First-principles data

CdPb3Te2S2 (Pmmm) / GAM / highest zone-centre vibration of the computed cell 140.1 cm⁻¹
CaSrO4 (P2/c) / DFT-HSE06 / highest zone-centre vibration of the computed cell 953.4 cm⁻¹ / energy of mixing from SrO2 and CaO2 in the C2/c structure 12.75 meV/atom
NaK2H2F (Cm) / SevenNet-0 (machine-learned potential) / highest zone-centre vibration of the computed cell 749.9 cm⁻¹ / energy of mixing from K3H2F and Na3H2F in the P-3m1 structure 33.54 meV/atom
chalcopyrite MgSiSb2 / DFT-HSE06 / highest zone-centre vibration of the computed cell 348.1 cm⁻¹
SnZrBa2O6 (R-3) / rigid-ion Morse (force field) / highest zone-centre vibration of the computed cell 875.1 cm⁻¹
SeAsPO6F2 (P3) / HSE06+D3 / highest zone-centre vibration of the computed cell 1034 cm⁻¹ / energy of mixing from SeP2O6F2 and SeAs2O6F2 in the P-3 structure 1.601 meV/atom
Mg2SrBa2As4 (C2/m) / DFT-r2SCAN / highest zone-centre vibration of the computed cell 273.7 cm⁻¹ / energy of mixing from Ba3Mg2As4 and Sr3Mg2As4 in the C2/m structure -13.06 meV/atom
TiSrBaSe4 (P21/m) / MACE-MPA-0 (machine-learned potential) / highest zone-centre vibration of the computed cell 347.7 cm⁻¹
PoSe2 (C2/m) / r²SCAN+D3(BJ) / highest zone-centre vibration of the computed cell 201.0 cm⁻¹
orthorhombic SnZnN2 (Pna21) / PET-MAD-S 1.6 (machine-learned potential) / highest zone-centre vibration of the computed cell 662.1 cm⁻¹
rock-salt BaSe (Fm-3m) / DFT-PBEsol / highest zone-centre vibration of the computed cell 117.5 cm⁻¹
Hg4SSe2Te (I-42m) / N12 / highest zone-centre vibration of the computed cell 226.4 cm⁻¹
Mg3CaSi2 (Pn-3m) / DFT-r2SCAN / highest zone-centre vibration of the computed cell 336.8 cm⁻¹ / energy of mixing from Mg2Si and Ca2Si in the Fm-3m structure 77.69 meV/atom
Cd3ZnO4 (P-43m) / DFT-PBEsol / highest zone-centre vibration of the computed cell 496.4 cm⁻¹ / energy of mixing from ZnO and CdO in the F-43m structure 11.55 meV/atom
Sn3GeO8 (R-3) / rigid-ion Morse (force field) / highest zone-centre vibration of the computed cell 815.2 cm⁻¹ / energy of mixing from SnO2 and GeO2 in the Pa-3 structure -12.38 meV/atom
BiS2 (P21) / PET-OMat-S+D3(BJ) (machine-learned potential) / highest zone-centre vibration of the computed cell 467.9 cm⁻¹